## N2H4(ad) → 2 NH2(ad) on Ru(0001) (NH precoverage: 5.9 nm⁻²), periodic surface cell of 1.02 square nanometres
harmonic transition-state theory on r2SCAN+rVV10//rev-vdW-DF2 results
remark: the same calculation in rev-vdW-DF2 missed its lab check on clean surfaces' barriers; any barrier to entering the layer is left out
log10 of the reaction probability per collision from the gas (300 °C, if the layer doesn't block it): 0.0

## the reaction Ir(EtCp)(cod)* → Ir(cyclo[CCH2CH2CHCHCH2CH2CH])(EtCp)* + H* on Ir(111) precovered with 3.7 NH per nm², 1.61 nm² cell, cod: 1,5-cyclooctadiene
harmonic transition-state theory on optB88-vdW//rev-vdW-DF2 results
remark: the same calculation in rev-vdW-DF2 missed its lab check on clean surfaces' barriers; the search may have missed a lower arrangement of the layer; any barrier to entering the layer is left out; may be too fast, as any rise to the separated fragments isn't counted
log10 of the reaction probability per collision from the gas (300 °C, if the layer doesn't block it): 0.0

## MoOCl4* dissociation to MoOCl3* + Cl* on H/Mo(321) with 10.8 H atoms/nm², periodic surface cell of 1.11 square nanometres
harmonic transition-state theory on r2SCAN+rVV10//rev-vdW-DF2 results
remark: the same calculation in rev-vdW-DF2 missed its lab check on clean surfaces' barriers; may be too fast, as any rise to the separated fragments isn't counted
log10 of the reaction probability per collision from the gas (300 °C, if the layer doesn't block it): 0.0

## reaction Rh(acac)(cod)* → Rh(acac)* + cod* on Rh(111) precovered with 2.5 CH3 per nm², 1.57 nm² cell, acac: acetylacetonate, cod: 1,5-cyclooctadiene
harmonic transition-state theory on r2SCAN+rVV10//rev-vdW-DF2 results
remark: the same calculation in rev-vdW-DF2 missed its lab check on clean surfaces' barriers; the search may have missed a lower arrangement of the layer; DFT didn't follow the whole path; the slab's lower magnetic state isn't used; may be too fast, as any rise to the separated fragments isn't counted
log10 of the reaction probability per collision from the gas (300 °C, if the layer doesn't block it): 0.0

## reaction Al(C2H5)3* → Al(C2H5)2* + C2H5* on Al-terminated θ-CuAl2(001) precovered with 1.1 dmap per nm², 1.83 nm² cell, dmap: 1-dimethylamino-2-propoxide
harmonic transition-state theory on optB88-vdW//rev-vdW-DF2 results
remark: the same calculation in rev-vdW-DF2 missed its lab check on clean surfaces' barriers; the saddle has no imaginary mode on a rigid slab; the saddle is mainly another motion than the bond's breaking; may be too fast, as any rise to the separated fragments isn't counted
log10 of the reaction probability per collision from the gas (300 °C, if the layer doesn't block it): 0.0